Calculated properties

Calculations on C54-TiSi$_2$ (+1.2% strain applied along the [100] axis) with DFT (r2SCAN) yield a density of states within about 0.2 eV of the Fermi level of 0.343 states/eV per atom, an energy relative to the unstrained cell of 2.021 meV/atom and a uniaxial stress, positive in tension of 3.632 GPa. Calculations on HfThCl$_8$ (I$\bar{4}$m2) ((110) plane strained biaxially by +1.5%) with DD-RSH-CAM yield a computed band gap of 5.84 eV. With DFT (r2SCAN), we obtain for Zr$_2$Cu$_2$GeSiSb$_2$ (P$\bar{4}$m2) (in the Zr$_2$Cu$_2$GeSiAs$_2$ lattice) a mean distance to the nearest neighbour of 2.618 Å and a mean distance from the Sb site to its 8 nearest neighbours of 2.672 Å. With PET-MAD-S 1.6 (machine-learned potential), we obtain for Sc$_8$In$_2$AlGa (Imm2) a transverse speed of sound in a polycrystal of 3.036 km/s and an elastic Debye temperature of 358.3 K. With PET-MAD-S 1.6 (machine-learned potential), we obtain for BaPdZnGa (R3m) a shear modulus (Hill average) of 20.07 GPa, a Young's modulus (Hill average) of 53.57 GPa, an elastic constant C11 of 106.0 GPa, an elastic constant C12 of 59.97 GPa, an elastic constant C13 of 24.65 GPa and an elastic constant C33 of 75.16 GPa. Calculations on L12 Pt$_3$Ga with WC yield a density of states within about 0.2 eV of the Fermi level of 0.662 states/eV per atom and a mean Fermi velocity of 3.503 10⁵ m/s. Calculations on PtCu$_2$Al (P4/mmm) with DFT (r2SCAN) yield a bulk modulus of 182 GPa. Calculations on GaAl4Sb5 (R3m) with r²SCAN+D3(BJ) yield a volume of 28.9 Å³/atom.